Task: estimate the HSE06 result for Li₄SeS (P4/mmm) (remark: doubtful: it includes the strain energy of another functional's geometry).
Answer: energy of mixing ΔE_mix (reference states: Li₂Se and Li₂S, both in space group Fm3̄m) 6.759 meV/atom